Computed values

At the DFT-r2SCAN level, SnAgBaSb (space group Cmcm) shows a DOS within ~0.2 eV of E_F of 0.328 states/eV per atom.

At the SevenNet-l3i5+D3(BJ) (machine-learned potential) level, Ca2La4SrBaO10 (space group I422) (remark: without LO-TO splitting) shows a highest optical phonon frequency at Γ of 619 cm⁻¹.

According to HISS+SOC, Co2TaTiSi2 (space group Amm2) has an average volume per atom of 13 A^3/atom.

At the DFT-PBEsol level, PdRuTi4 (space group P4/mmm) shows an E_form of -0.5 eV/atom.

According to DD-RSH-CAM, delafossite CuAlO2 (space group R-3m) (+1.6% uniaxial strain along [11-20], other dimensions held) has a calculated direct gap E_g,dir of 5.322 eV.

At the DFT-r2SCAN level, ZnYBa (space group P4/mmm) shows a ρ of 4.833 g/cm^3, an average nearest-neighbor distance ⟨d_NN⟩ of 3.262 Å, a length of lattice vector a of 3.778 Å, a c-axis lattice parameter of 14.04 Å and a mean bond length between the Y site and its 5 nearest neighbours of 3.152 Å.

According to DFT-PBEsol, Ag2CdI4 (space group P-42m) has an E_form of -0.5 eV/atom.

At the r2SCAN+SOC level, NiCuO2 (space group C2/m) (+0.5% (001) biaxial strain) (remark: doubtful) shows a maximum spin magnetic moment on a single atom of 1.532 μB and a maximum absolute local orbital moment of 0.075 μB.

At the optB86b-vdW level, Ni5Nb (space group F-43m) (at p = 6 GPa) shows a DOS within ~0.2 eV of E_F of 0.761 states/eV per atom.

At the DFT-PBEsol level, cesium hydrosulfide (space group P21/m) (-1% (010) biaxial strain) shows a static dielectric constant κ of 10.

At the WC level, ordered MgSe0.5Te0.5 (space group P4/mmm) shows a softest optical mode frequency at q = 0 (negative if unstable) of 40.22 cm⁻¹.

According to r2SCAN+rVV10, Mg2Zn2S3Te (space group Amm2) (at 4 GPa) has an average volume per atom of 22 A^3/atom.